First-principles data

Task: estimate the rev-vdW-DF2 result for the band of the O-H stretch of OH bonded to Al and In (one mode per cell) at the reacting site after the step O-H* + AlMe3 → O-AlMe2* + CH4 on amorphous InGaZnO₄ surface with 6.9 OH groups per nm² (supercell cross-section 1.2 nm²) (remark: one small patch, and a learned potential made the glass; the product may have lower forms).
Answer: d_avg of the bonds involved in the stretching mode 0.971 Å

Q: What does DFT-PBEsol give for the band of the Si-N stretch of NH2 bonded to Hf and Si (mixed with the motion of the slab's own bonds; 5 modes per cell) at the reacting site before the step N-HfCl3* + NH3 → N-HfCl2(NH2)* + HCl (earlier: HfCl4 binds at N-H and loses Cl as HCl) on β-Si₃N₄(0001) functionalized with NH₂ at 6.0/nm² and NH at 6.0/nm² (supercell cross-section 1.5 nm²)?
A: The d_avg of the bonds involved in the stretching mode is 1.764 Å.

Q: What does rev-vdW-DF2 give for the band of the O-H stretch of weakly hydrogen-bonded OH bonded to Si (one mode per cell) at the reacting site before the step O-MoOCl3* + H2S → O-MoOCl2(SH)* + HCl (earlier: MoOCl4 binds at O-H and loses Cl as HCl) on hydroxylated α-cristobalite SiO₂(101) (single silanols, 4.9 OH/nm²) (supercell cross-section 1.6 nm²)?
A: The d_avg of the bonds involved in the stretching mode is 0.973 Å.

Q: What does DFT-PBEsol give for the band of the symmetric Si-Cl stretch of Cl bonded to Si (one mode per cell) at the reacting site after the step SiHCl3(g) → SiHCl2* + Cl* (at two bonded surface atoms (bare Ge and bare Ge)) on otherwise hydrogen-terminated Si(110) surface (supercell cross-section 1.3 nm²) (remark: the product may have lower forms)?
A: The d_avg of the bonds involved in the stretching mode is 2.058 Å.

Q: What does DFT-PBEsol give for the band of the antisymmetric N-H stretch of NH2 bonded to Hf (2 modes per cell) at the reacting site after the step N-H* + N-Hf(NH2)3* → (N)2Hf(NH2)2* + NH3 (earlier: HfCl4 binds at N-H and loses Cl as HCl, then NH3 replaces the grafted group's Cl with NH2, releasing HCl (three times)) on NH₂/H-terminated AlN(101̄0) (one NH₂ on each surface Al, one H on each surface N) (supercell cross-section 0.9 nm²) (remark: the product may have lower forms)?
A: The d_avg of the bonds involved in the stretching mode is 1.024 Å.

Q: What does DFT-PBEsol give for the band of the O-H stretch of hydrogen-bonded OH bonded to two Al (the lower in wavenumber of 2 such; one mode per cell) at the reacting site before the step O-SiMe3* + AlMe3 → O-AlMe2* + SiMe4 (earlier: SiMe3(NMe2) binds at O-H and loses NMe2 as HNMe2) on hydroxylated α-Al2O3(0001), with 15.3 bridging OH per nm² (1.4 nm² cell)?
A: The d_avg of the bonds involved in the stretching mode is 0.987 Å.

Task: estimate the DFT-PBEsol result for the band of the Mo-O stretch of O bonded to Ir and Mo (one mode per cell) at the reacting site after the step MoOCl4 → MoOCl3* + Cl* on bare (111)-oriented Ir (supercell cross-section 1.0 nm²) (remark: the product may have lower forms).
Answer: d_avg of the bonds involved in the stretching mode 1.772 Å

Q: What does DFT-PBEsol give for the band of the O-H stretch of hydrogen-bonded OH bonded to Hf and Si (one mode per cell) at the reacting site after the step O-H* + HfCl4 → O-HfCl3* + HCl on OH-functionalized 4H-SiC(0001) with one group per top-layer Si atom (supercell cross-section 1.0 nm²) (remark: an idealized termination; the product may have lower forms)?
A: The d_avg of the bonds involved in the stretching mode is 0.998 Å.

Q: What does DFT-PBEsol give for the band of the antisymmetric C-H stretch of CH3 bonded to Ru and Si (2 modes per cell) at the reacting site after the step SiHMe3 → SiMe3* + H* on bare (0001)-oriented Ru (supercell cross-section 1.0 nm²) (remark: the product may have lower forms)?
A: The d_avg of the bonds involved in the stretching mode is 1.102 Å.

Q: What does rev-vdW-DF2 give for the band of the N-C stretch of CH3 bonded to N (mixed with the C-C stretch of CH3 bonded to C; the 3rd highest in wavenumber of 3 such; 3 modes per cell) at the reacting site after the step Hf(NEtMe)4 → Hf(NEtMe)3* + NEtMe* on pristine Ge(100) in the p(2×2) asymmetric-dimer structure (supercell cross-section 1.3 nm²) (remark: the product may have lower forms)?
A: The d_avg of the bonds involved in the stretching mode is 1.473 Å.

Q: What does rev-vdW-DF2 give for the band of the Ti-Cl stretch of Cl bonded to Ti (mixed with the antisymmetric Hf-O stretch of O bonded to three Hf and Ti; antisymmetric Hf-O stretch of OH bonded to two Hf; one mode per cell) at the reacting site after the step O-H* + TiCl4 → O-TiCl3* + HCl on hydroxylated monoclinic HfO₂(1̄11) slab carrying 2.3 bridging and 2.3 terminal OH groups per square nanometer (supercell cross-section 1.3 nm²) (remark: the product may have lower forms)?
A: The d_avg of the bonds involved in the stretching mode is 2.241 Å.